Simulation summary

compound & space group & method & wavenumber of the highest-lying longitudinal polar phonon [1/cm] & observed \\
\hline
tetragonal CsAuI₃ perovskite & - & r²SCAN and r²SCAN+rVV10 & 193 & - \\
NdCuO2 & R-3m & DFT (r2SCAN) & 710 & - \\
Cr₄V₂O₉ (chromium vanadium oxide) & P3̄c1 & r²SCAN+U and HSE06 & 740 & - \\
CsAu₃S₂ (cesium gold sulfide) & P3̄m1 & r²SCAN and r²SCAN+rVV10 & 338 & - \\
Ho2Te4O11 & C2/c & DFT (r2SCAN) & 817 & - \\
Cs₃(NH₃)₄F₃ & I4̄3d & DFT (r2SCAN) & 3404 & - \\
YIn₃S₆ (yttrium indium sulfide) & P2₁/m & DFT (r2SCAN) & 345 & - \\
Cu2AsPO7 & Cm & r²SCAN and HSE06 & 1212 & - \\
CoFeP4O12 & C2/c & r²SCAN+U and HSE06 & 1365 & - \\
BaB₅O₇F₃ & Cmc2₁ & DFT (r2SCAN) & 1477 & - \\
alpha-PbO2-type magnesium fluoride & - & DFT (r2SCAN) & 625 & - \\
SrFeIrO5 & P-1 & PBEsol+U & 737 & - \\
PbFCl-type yttrium fluorosulfide & - & DFT (r2SCAN) & 436 & - \\
BaLaCuTe₂Se & Cmcm & r²SCAN and r²SCAN+rVV10 & 205 & - \\
Na₅Hf₂F₁₃ (sodium hafnium fluoride) & C2/m & DFT (r2SCAN) & 596 & - \\
brucite-type manganese(II) hydroxide & - & r²SCAN+U+rVV10 and HSE06 & 3782 & - \\
PbAl2S4 & Cccm & DFT (r2SCAN) & 513 & - \\
La₃WO₆Cl₃ & P6₃/m & DFT (r2SCAN) & 657 & - \\
(O₂)SnF₅ & C2 & r²SCAN+rVV10 and HSE06 & 1804 & - \\
CrTiO₃ (chromium titanium oxide) & P1 & r²SCAN+U and HSE06 & 734 & - \\
Ca₂Ga₂SiO₆(OH)₂ & I4̄2m & DFT (r2SCAN) & 3829 & - \\
colquiriite LiCAF & - & DFT (r2SCAN) & 716 & - \\
rock-salt ZnO & Fm-3m & DFT (r2SCAN) & 544 & ZnO (wurtzite, P63mc): zone-centre LO phonon = 583 cm⁻¹ (E1, bulk, Raman) \\
Ba₆HfO₈ (barium hafnium oxide) & Fm3̄m & DFT (r2SCAN) & 460 & - \\